{"formula": "Mo on Nb's site in amorphous Ni60Nb40", "case": "mean over sites", "xc": "DFT-r2SCAN", "remark": "not checked against measurements; a learned potential made the glass; some hops differ from the host atom's; only 2 sites gave a value; sites were chosen for an easy hop of the host's atom", "binding energy to a neighboring Nb vacancy (positive = attractive) [eV]": -0.16}
{"formula": "amorphous NbN with one Nb atom replaced by Ag", "case": "averaged over sites", "xc": "RPBE on r2SCAN geometries", "remark": "not checked against measurements; a learned potential made the glass; some hops differ from the host atom's; sites were chosen for an easy hop of the host's atom", "binding energy to a neighboring Nb vacancy (positive = attractive) [eV]": 0.36}